Computed values

At the DFT-r2SCAN level, the perfect screw dislocation in boron arsenide (F-43m) (b = 1/2⟨110⟩, line direction ⟨110⟩, lowest-energy core found, periodic dislocation dipole, core separation 17 Å) (remark: not checked against measurements; a split core, whose energy depends on the cell; the lowest core is split in two, so its energy depends on the cell) shows a dislocation core energy with the core cutoff radius set to b of 0.591 eV/Å and a dislocation line energy (core + elastic) of 1.374 eV/Å.